Simulation summary

- Ga₄AsP₃ (P-43m, #215): PET-MAD-S 1.6 (machine-learned potential) energy of mixing ΔE_mix (reference states: GaP and GaAs, both in space group F-43m) 7.842 meV atom⁻¹